Calculated properties

1. amorphous InGaZnO4 of low density (5.53 g/cm³), O atom (bonded to 1 In, 1 Ga and 1 Zn; 3.24 Å from the defect) at an O vacancy (charge +2; the missing O was bonded to 2 In and 1 Ga; nearest metals In at 2.4 Å, In at 2.5 Å, Ga at 2.9 Å, Ga at 3.0 Å and Zn at 3.1 Å): LAK on r2SCAN geometries (remark: such values missed their lab check; a learned potential made the glass) quadrupole coupling C_Q of ¹⁷O 4.40 MHz
2. rock-salt MgO, N_O–H_i center, charge 0, atom: Mg with 1 H at 1.86 Å, 5 O at 2.02 to 2.16 Å and 1 N at 2.21 Å, 1.9 Å from the defect: r2SCAN Bader charge of Mg (ground state) 1.66 e, change in the Bader charge of Mg (from the perfect crystal) -0.01 e